When the band of the antisymmetric Si-O stretch of O bonded to C and Si (mixed with the skeletal bend at Si bonded to C and three O; O-C stretch of CH3 bonded to O; one mode per cell) at the reacting site after the step O-H* + Si(nPr)(OMe)3 → O-Si(nPr)(OMe)2* + MeOH on amorphous SiO2 slab bearing 4.1 OH per square nanometer of surface (lateral cell size 1.5 nm²) is calculated with rev-vdW-DF2 (remark: not checked against measurements; one small patch, and a learned potential made the glass; the product may have lower forms), the integrated IR absorption intensity per cell, polarised along the surface normal is 0.0 km/mol. We ran r2SCAN+rVV10 on the band of the antisymmetric N-H stretch of weakly hydrogen-bonded NH2 bonded to Si (the lower in wavenumber of 2 such; 2 modes per cell) at the reacting site after the step N-H* + HfI4 → N-HfI3* + HI on β-phase Si3N4 (0001) surface with areal densities of 6.0 NH2/nm² and 6.0 NH/nm² (lateral cell size 1.5 nm²) (remark: not checked against measurements; the product may have lower forms) and found that its integrated IR absorption intensity per cell, polarised along the surface normal is 1.0 km/mol. When the band of the Ga-O stretch of OH bonded to Ga (mixed with the bend of OH bonded to two Zn; the lower in wavenumber of 2 such; 2 modes per cell) at the reacting site before the step O-H* + AlMe3 → O-AlMe2* + CH4 on amorphous InGaZnO4 slab bearing 6.9 OH per square nanometer of surface (lateral cell size 1.2 nm²) is calculated with GGA-PBEsol (remark: not checked against measurements; one small patch, and a learned potential made the glass), the integrated IR absorption intensity per cell, polarised along the surface normal is 31 km/mol. We ran r2SCAN+rVV10 on the band of the antisymmetric B-H stretch of BH2 bonded to Si (one mode per cell) at the reacting site after the step BH3(g) → BH2* + H* (at two neighbouring top atoms (bare Si and bare Si)) on otherwise hydrogen-terminated Si(111) surface (lateral cell size 1.2 nm²) (remark: not checked against measurements; the product may have lower forms) and found that its integrated IR absorption intensity per cell, polarised along the surface normal is 0.0 km/mol. We ran GGA-PBEsol on the band of the bend of OH bonded to two Hf (mixed with the symmetric Hf-O stretch of O bonded to two Hf; the 5th highest in wavenumber of 5 such; one mode per cell) at the reacting site after the step O-H* + (O)2HfCl2* → (O)3HfCl* + HCl (earlier: HfCl4 binds at O-H and loses Cl as HCl, then the grafted group loses Cl as HCl to another O-H; one surface proton had also moved) on hydroxylated (001)-oriented monoclinic HfO2 surface with 7.6 × 10¹⁴ bridging OH/cm² (lateral cell size 1.1 nm²) (remark: not checked against measurements; the product may have lower forms; less sure, as it couples to atoms that were held) and found that its integrated IR absorption intensity per cell, polarised along the surface normal is 6.5 km/mol. We ran GGA-PBEsol on the band of the C-H stretch of CH3 bonded to three Mo (the higher in wavenumber of 2 such; one mode per cell) at the reacting site after the step Pt(MeCp)Me3 → Pt(MeCp)Me2* + Me* on pristine Mo(110) (lateral cell size 1.1 nm²) (remark: not checked against measurements; other bonds also changed, which the equation doesn't show; the product may have lower forms) and found that its integrated IR absorption intensity per cell, polarised along the surface normal is 0.1 km/mol. We ran rev-vdW-DF2 on the band of the O-H stretch of hydrogen-bonded OH bonded to two Zr (one mode per cell) at the reacting site before the step O-HfCl3* + H2O → O-HfCl2(OH)* + HCl (earlier: HfCl4 binds at O-H and loses Cl as HCl) on hydroxylated (-111)-oriented monoclinic ZrO2 surface with 4.5 × 10¹⁴ bridging OH/cm² (lateral cell size 1.3 nm²) (remark: not checked against measurements) and found that its integrated IR absorption intensity per cell, polarised along the surface normal is 51 km/mol. We ran r2SCAN+rVV10 on the band of the antisymmetric Si-C stretch of CH3 bonded to Si (mixed with the Al-O stretch of OH bonded to two Al; rock of CH3 bonded to Si; 2 modes per cell) at the reacting site before the step O-SiMe3* + AlMe3 → O-AlMe2* + SiMe4 (earlier: SiMe3(NMe2) binds at O-H and loses NMe2 as HNMe2) on hydroxylated α-Al2O3(0001), with 15.3 bridging OH per nm² (1.4 nm² cell) (remark: not checked against measurements) and found that its integrated IR absorption intensity per cell, polarised along the surface normal is 16 km/mol.